Computed values

formula; case; method; remark; result
clean α-Al2O3(0001) slab; "surface Al atom (bonded to 3 O, and to Cl of the adsorbate; 0.5 Å above the adsorbate-free surface's top heavy atom) beside reacted SiMeCl3 (split into CH3Cl2Si (on Al and O) and Cl (on Al)), adsorption density 0.73 nm⁻²"; r2SCAN ΔSCF on r2SCAN+rVV10 geometries; "its lab check passed, but had no case like this; other products may be lower"; "core-level Al 2p3/2 binding-energy shift (relative to the substrate's own line) -0.80 eV; initial-state part of the Al 2p3/2 shift (relative to the substrate's own line) -1.09 eV; final-state (screening) part of the Al 2p3/2 shift (relative to the substrate's own line) 0.29 eV"
Si-terminated MoSi2(10-11) slab (hexagonal bulk structure) with SiHCl3 adsorbed; -; rev-vdW-DF2; -; "zero-point energy change on adsorption 0.02 eV; net Bader charge on the adsorbate -0.04 e; work function change on adsorption (one adsorbate per 1.07 nm²) -0.37 eV; highest harmonic wavenumber of the adsorbate 2233 cm-1"
diamond (carbon); point defect Fe_i, neutral charge state, spin magnetic moment 2 μB; HSE06; from a small supercell, whose images affect the defect strongly; "on-site force constant of Fe (softest direction) 40.5 eV/Å²; on-site force constant of Fe (intermediate direction) 50.1 eV/Å²; on-site force constant of Fe (stiffest direction) 72.7 eV/Å²"
m-phase HfO2 with P21/c symmetry; in-plane cell vectors of the polar phase's (101) plane scaled by -1% biaxial strain, own orientation of lowest energy; r²SCAN; "not checked against measurements; the monoclinic phase is strongly distorted"; energy relative to the polar Pca21 film 29.7 meV per formula unit